DFT results

Crystal	Case	Method	Remark	Result
the gas-phase dissociative ionization e⁻ + Ni(N2) → Ni + N2⁺ + 2 e⁻	-	PBE0-D3(BJ)//ωB97X-D3(BJ)	not checked against measurements	0 K thermochemical threshold energy 16.03 eV
SiH(NMe2)3 adsorbed on bare CoSi2(111), ending in a Si-Co-Si trilayer	coverage 0.91 per nm², intact	r²SCAN+rVV10	at best metastable, as a reacted form is lower in r2SCAN+rVV10	adsorption-induced deformation energy of the surface 0.15 eV; distortion energy of the adsorbate, E_dist,ads 0.97 eV; interaction energy of the deformed adsorbate and surface -2.51 eV; nonlocal vdW term of the adsorption energy -0.81 eV
trivalent carbon defect bonded to three silicon atoms near the interface of SiO₂ on the polar faces of 4H-SiC	0.8 Å into the 4H-SiC from interface 2, the C face, (000-1), of 4H-SiC against SiO2, total charge 0, reaction: C• + H2O → C-OH + H	RPBE	one path at one site in one model; the released atom ends up bonded, not free; an end point may not be fully relaxed; not checked against measurements	activation energy of the reverse reaction 0.82 eV
rs-GaN with 2.08 cation% Li and 4.17 cation% Zr	stress-free, one quasi-random Ga45Zr2LiN48 cell	r²SCAN+rVV10	-	effective coordination number of N 5.9; average bond length of N 2.113 Å
Al–Ce co-doped polar o-phase Hf₀.₅Zr₀.₅O₂ (Pca2_1) with Al on 6.25% and Ce on 3.12% of cation sites, compensated by vacancies on 1.56% of O sites	stress-free, one quasi-random Zr15Hf14Al2CeO63 cell	LDA	-	average clamped static dielectric constant 25.6; static dielectric tensor component ε_11 at fixed strain, with 1 along the long axis a 20.9; strain-clamped static dielectric constant ε_bb 27.1; ε_cc(0) at fixed strain, c being the polar axis 28.7
α-cristobalite SiO₂ cut along the (101) plane and hydroxylated to 4.9 Q³ Si–OH groups per nm²	etch step (*O)3Si(OCH3) + HF(g) + H2O(g) → (*O)2SiF(OCH3) + *OH + H2O(g) (HF breaking the Si-O back bond, with H2O as the proton's relay), 1.63 nm² cell	HSE06-D3(BJ)//r²SCAN+rVV10 with a ωB97M-V cluster correction	r2SCAN+rVV10 missed its lab check on barriers; the product is barely a minimum	backward activation energy E_a,b (adsorbed products as reference) 0.05 eV
the gas-phase reaction SiI3N(C(CH3)(NCH3))(CH3) → SiI3NHCH3 + CH3NCCH2	-	r²SCAN+rVV10//PBE0-D3(BJ)	not checked against measurements	enthalpy of reaction at 298 K 164.8 kJ mol⁻¹
isolated system of one neutral lanthanum atom and one neutral hafnium atom	lowest electronic state found, relative to the separate atoms	scalar-relativistic r²SCAN	not checked against measurements; r2SCAN's free La atom has a configuration that isn't the lowest in CCSD(T); lacks spin-orbit coupling, which matters here	interaction energy at a separation of 1.8 Å 7.158 eV; interaction energy at a separation of 2 Å 1.021 eV; interaction energy at a separation of 2.2 Å -1.584 eV; interaction energy at a separation of 2.4 Å -2.419 eV
N₂ on Ir(111)	-	detailed balance with unit sticking on optB88-vdW//rev-vdW-DF2	the same calculation in rev-vdW-DF2 missed its lab check on binding energies	log10 of the desorption rate constant in s⁻¹ at 200 °C 9.8; log10 of the desorption rate constant in s⁻¹ at 300 °C 10.8; log10 of the desorption rate constant in s⁻¹ at 400 °C 11.4
hydroxylated anatase TiO₂(001) with 4.7 terminal OH/nm²	reaction O-H* + ZnEt2 → O-ZnEt* + C2H6 (first ligand exchange), 1.28 nm² cell	RPBE//r²SCAN+rVV10	r2SCAN+rVV10 missed its lab check on barriers	surface reaction barrier from the adsorbed reactant, E_act 0.40 eV; apparent activation energy (TS relative to the separated reactants) 0.76 eV; energy barrier of the reverse surface reaction, from adsorbed products 1.75 eV; overall activation energy, largest rise from any state to a later one, with desorption included 0.76 eV
alpha-quartz germanium dioxide	germanium vacancy, charge -3, spin 1/2, about C1 symmetry, nucleus: O with 2 Ge at 1.74 to 1.75 Å, 2.95 Å from the atom with the most spin	r²SCAN on HSE06 geometries	this charge is never the stable one; in a test radical the isotropic part was over 25% off the all-electron value	Fermi contact hyperfine coupling a_iso of ¹⁷O -9.30 MHz; uniaxial hyperfine constant b of the oxygen-17 nucleus (A∥ = a + 2b) -2.77 MHz
OH⁻ attack on Si(SiH₃)(SnH₃)(OH)–H (molecular model of SiGeSn) in water with rupture of the Si–H bond	3 further explicit waters, etchant at 1 mol/L, associative path	ωB97M-V/SMD//B3LYP-D4	this method missed its lab check; in ωB97M-V/SMD it lies below a neighboring minimum, so is no barrier from that side	ΔG‡ for H transfer via TS3 measured from the separated reactants at 25 °C 17.3 kJ mol⁻¹